Crystal, Symmetry, Theory, Result, observed
GdPdGa, Pnma, PBE, average volume per atom 20.3 Å3/atom, -
tetragonal Cl2KTl, P4/mmm, r2SCAN+rVV10, E_form -1.73 eV/atom, -
BaUF6, C2, r2SCAN, theoretical electronic band gap 1.03 eV, -
orthorhombic B4Er3Ir11, Cmmm, PBE, shear elastic modulus 103.6 GPa; tensile modulus 272 GPa, -
trigonal F6TiV, P-31c, PBE, net magnetic moment μ 0.38 Bohr magnetons per atom, -
monoclinic lanthanum orthoniobate, -, r2SCAN, bulk elastic modulus 103 GPa, bulk modulus = 111 GPa
orthorhombic CI2Lu2, Ibam, r2SCAN+rVV10, D_calc 6.76 g/cm^3; energy relative to competing phases 227 meV atom⁻¹; cohesive energy 4.90 eV/atom, -
Y(OH)Se, P63mc, r2SCAN+rVV10, D_calc 4.81 g/cm^3; cohesive energy 5.26 eV/atom, -